Computed values

r2SCAN gives Al4N5H3 in P3 a bulk modulus of 87 GPa.
r2SCAN predicts that the (110) surface of YPd2 in Fd-3m has a work function of 3.78 eV.
r2SCAN gives ScTi10Pt2B18 in Cmmm a volume of 9.6 Å³/atom.
r2SCAN predicts that a (100)-oriented surface of Mo2Ga3 in P4/mbm (remark: perhaps lowered by a distortion) has a surface energy of 0.90 J/m2.